K3Nd3US8 (space group No. 166) | r²SCAN+rVV10 | ab-plane hole mass: 3.3 m₀
C8H5CoKO5 (space group C2/c) | r²SCAN+rVV10 | effective mass of holes in the c direction: 3.0 m₀
Li4CrTaO6 (space group C2) | r²SCAN+U | hole effective mass along a: 19 m₀ | hole effective mass along b: 31 m₀
aragonite-type PbCO3 | r²SCAN | effective mass of holes in the c direction: 1.3 m₀ | hole effective mass along b: 1.7 m₀ | hole effective mass along a: 4.7 m₀
In2VBr5 (space group No. 42) | r²SCAN+U+rVV10 | effective mass of holes in the c direction: 0.98 m₀ | hole effective mass along a: 3.7 m₀ | hole effective mass along b: 3.8 m₀
TlLa(CO3)2 (space group C2/c) | r²SCAN | valence-band hole effective mass at an angle of 20° to the reciprocal axis c*: 1.7 m₀ | hole effective mass along b: 9.1 m₀ | mh at 20° to [100]: 11 m₀
Ba3InAs3 (space group No. 62) | r²SCAN+rVV10 | hole effective mass along b: 0.39 m₀ | effective mass of holes in the c direction: 1.2 m₀ | hole effective mass along a: 3.1 m₀
RbBaAsSe4 (space group No. 11) | r²SCAN+rVV10 | hole effective mass along b: 0.27 m₀ | mh at 9° to [100]: 5.8 m₀ | valence-band hole effective mass at an angle of 9° to the reciprocal axis c*: 12 m₀
GdScV2O8 (space group No. 119) | r²SCAN | ab-plane hole mass: 4.0 m₀ | effective mass of holes in the c direction: 7.4 m₀
K3La2NdTe6 (space group No. 12) | r²SCAN+rVV10 | hole effective mass along b: 0.54 m₀ | hole effective mass along a: 0.54 m₀ | hole effective mass mh* normal to the (001) plane: 2.3 m₀
Sr2AsI (space group No. 166) | r²SCAN+rVV10 | ab-plane hole mass: 2.3 m₀ | effective mass of holes in the c direction: 3.4 m₀
K3Ac2BiO6 (space group No. 12) | r²SCAN | hole effective mass mh* at 5° to the [10−1] axis: 5.0 m₀ | hole effective mass along b: 8.8 m₀ | hole effective mass mh* at 4° to the [101] axis: 11 m₀
RbAg3Cd(CN)6 (space group No. 149) | r²SCAN | ab-plane hole mass: 1.7 m₀ | effective mass of holes in the c direction: 3.1 m₀
Sm2(CN2)NCl (space group No. 65) | r²SCAN | effective mass of holes in the c direction: 0.59 m₀ | hole effective mass along b: 2.7 m₀ | hole effective mass along a: 4.0 m₀
C6H24Br2N4O2 (space group No. 14) | r²SCAN+rVV10 | hole effective mass along b: 1.6 m₀ | mh at 4° to [100]: 2.5 m₀ | valence-band hole effective mass at an angle of 4° to the reciprocal axis c*: 12 m₀
BaCrO4 (space group No. 63) | r²SCAN | hole effective mass along a: 4.2 m₀ | hole effective mass along b: 5.5 m₀ | effective mass of holes in the c direction: 7.6 m₀